m-HfO2, Hf vacancy (VHf), net spin 0 μB at charge -2 and 1 μB at charge -3, in a metastable form at charge -2 by r2SCAN + one-dimensional multiphonon theory with HSE06 coupling (remark: one charge is never the lowest (negative U); one vibration describes it poorly; the host also self-traps holes; from an extrapolated curve; other routes probably dominate; such values missed their lab check badly, and real capture can be far faster) → hole-capture cross section of the -3 charge state at room temperature, direct multiphonon process 1e-20 cm²
amorphous In-Zn mixed oxide with a molar In-to-Zn ratio of 1:2, O atom (bonded to 2 In and 1 Zn; to 2 In and 2 Zn without the defect; 3.53 Å from the defect) at interstitial H (charge -1; as H on metal; nearest metals Zn at 1.6 Å, In at 2.3 Å, In at 2.5 Å, Zn at 2.8 Å and In at 3.1 Å) by r²SCAN (remark: such values missed their lab check; a learned potential made the glass; the structure isn't a minimum in HSE06; usually not the lowest form at this charge; includes a lasting rearrangement of the glass) → ¹⁷O quadrupolar coupling constant C_Q 3.25 MHz, electric field gradient asymmetry parameter 0.36
the reaction B2* → 2 B* on Si-terminated tetragonal MoSi2(112) by harmonic transition-state theory on RPBE//rev-vdW-DF2 (remark: the surface itself rearranges; the barrier may be far too high, as the path may not begin at the reactant's lowest pose; only an estimate, as no saddle converged) → log10(k_f/s⁻¹) at 200 °C 3.1, log10(k_f/s⁻¹) at 300 °C 4.9, log10(k_f/s⁻¹) at 400 °C 6.1
Ni3Si (space group Pm-3m), F migration by the interstitial mechanism by r2SCAN+rVV10 + harmonic transition-state theory on rescaled r2SCAN geometries and vibrations (remark: not checked against measurements; most of the impurity would be trapped at vacancies, so a measured diffusivity would be lower) → log₁₀[D(100 °C)/(m² s⁻¹)] -20.4, log₁₀[D(400 °C)/(m² s⁻¹)] -14.0, log₁₀[D(800 °C)/(m² s⁻¹)] -11.0, apparent activation energy of the diffusion coefficient at 400 °C 1.07 eV, log10 D_0 (D_0 in m²/s, T = 400 °C) -6.0
amorphous Si3N4 with 4.3 NH2 and 4.3 NH per nm², MoO2Cl2 adsorbed on a full inhibitor layer of acetic acid (bound by AcOH + NH2* → C2H3O2* + NH3; 4.3 per nm²), less one molecule per cell,, 1.16 nm² cell by ωB97M-V//r2SCAN+rVV10 (remark: not checked against measurements; one patch of a glass that a learned potential made; the slab has a lower form) → molecular ΔE_ads (negative for binding) -1.38 eV
monoclinic (P21/c) ZrO2 with Y on 12.5% of the cation sites and compensating vacancies on 3.12% of the O sites, with the dopants clustered on neighbouring sites, stress-free, Zr28Y4O62 cell by r2SCAN+rVV10 → angle between the a and c axes of the monoclinic cell (β) 98.9 degrees, cell volume divided by the number of cation sites 35.83 Å3
indium- and vanadium-doped TiO2 anatase (1 In and 1 V in place of titanium in 8 formula units), lowest arrangement found, stress-free, space group Cmm2 by GGA-PBEsol (remark: not checked against measurements) → ω_min of the optical phonons at Γ (24-atom cell, nonanalytic term excluded) 34 cm-1, highest Γ-point optical phonon frequency (24-atom cell, without LO-TO splitting) 848 cm-1
SO2 adsorbed on the hydroxylated monoclinic ZrO2 (-111) surface (4.5 bridging OH/nm²), coverage 0.75 per nm², intact by HSE06-D3//r2SCAN+rVV10 (remark: not checked against measurements; a bond of the surface opens) → E_ads (negative for stable adsorption) -2.05 eV
clean W(110) surface, reaction WCl5 → WCl4* + Cl* at a full inhibitor layer of bis(dimethylamino)dimethylsilane (bound by SiMe2(NMe2)2 → SiC4H12N* + C2H6N*; 1.3 per nm²), less one molecule per cell,, 1.48 nm² cell, gas at 10 Pa by transition-state theory on optB88-vdW//r2SCAN+rVV10 (remark: not checked against measurements; from a constrained structure, not a true saddle; with estimated vibrations) → lg(k/s⁻¹) for the reaction starting from the adsorbed state, 400 °C 13.0, log10 of the reactive sticking probability at 400 °C 0.0
second transition state in the aqueous cleavage of the Si-N bond of Si(NH2)2-NH in the ring Si(NH2)2NH(SiH2NH) (a cluster model of silicon nitride) by H3PO4, 3 further explicit waters, etchant at 1 mol/L, associative path; at this point: 2 H transfers by ωB97M-V/SMD//B3LYP-D4 → Si–N(leaving group) Wiberg bond index 0.54, intrinsic atomic orbital (IAO) charge on the Si center 1.71 e, intrinsic atomic orbital (IAO) charge of the departing nitrogen -1.12 e
Si DB backed by three O atoms near the Si0.5Ge0.5(001)/SiO2 interface, Si0.5Ge0.5 strained to Si, 3.6 Å into the amorphous SiO2 from interface 2, total charge 0, reaction: Si• + H2O → Si-OH + H by HSE06 (remark: one path at one site in one model; an end point may not be fully relaxed; more than one step, with one saddle converged; the path dips below its start; not checked against measurements) → E_a (forward) 0.53 eV
amorphous SiO2 with 4.1 OH per nm², methoxo(methyl)bis(methylcyclopentadienyl)hafnium adsorbed on a full inhibitor layer of trimethoxy(propyl)silane (bound by Si(nPr)(OMe)3 + H* → SiC5H13O2* + CH4O; 2.8 per nm²), less one molecule per cell,, 1.45 nm² cell, gas at 10 Pa by transition-state theory on HSE06-D3(BJ)//r2SCAN+rVV10 (remark: not checked against measurements; one patch of a glass that a learned potential made; the slab has a lower form; with estimated vibrations) → log10 θ_eq of the intact molecule at 250 °C, neglecting reactions -7.1
the gas-phase dissociative electron attachment e⁻ + Os(OH) → Os + OH⁻ by ωB97M-V//ωB97X-D3(BJ) (remark: not checked against measurements; includes a large, rough spin-orbit shift) → reaction threshold energy from thermochemistry at 0 K 1.86 eV
H3PO4-mediated Zr–O bond scission in the ZrO2 model cluster Zr(OH)3-OZr(OH)3 in water, 3 further explicit waters, etchant at 1 mol/L, a path on which the metal first binds the new group by ωB97M-V/C-PCM//B3LYP-D4 (remark: this method missed its lab check; the metal has fewer neighbors than in many solids, so may react far more easily than its film; the metal may hold too few waters; ωB97M-V's barriers on metals are below measured ones; forms with a further bridge, which can be much lower, were left out) → ΔG‡ at 25 °C (maximum rise in G from the reactants or any prior minimum) 109.6 kJ mol⁻¹, lg(k/s⁻¹) per bond from Eyring theory at 25 °C and c(etchant) = 1 mol/L -6.4
reaction CpH* → (Cp)* + H* on Si-terminated MnP-type RhSi(011) (axes b < a < c) by RPBE//rev-vdW-DF2 → E_TS − E_IS, with the adsorbed reactant as initial state 1.18 eV, energy of the activated complex relative to the reactant in the gas phase 0.54 eV
non-crystalline InGaZnO4, Zn atom (neighbours O at 1.99, 2.01 and 2.01 Å; nearest metal Zn at 2.65 Å; 1.86 Å from the defect) with the most spin in its sphere at an O vacancy (charge +1; the missing O was bonded to 1 Ga and 3 Zn; nearest metals Zn at 1.8 Å, Zn at 1.9 Å, Zn at 2.6 Å, Ga at 3.0 Å and In at 3.4 Å) by LAK on r2SCAN geometries (remark: a learned potential made the glass; this form is never the stable one in HSE06) → s-orbital spin population in the atom's PAW sphere 0.085 electrons, p contribution to the atom's net spin in its projector augmented-wave (PAW) sphere 0.066 electrons, atomic d spin population ρ_d within the PAW radius -0.007 electrons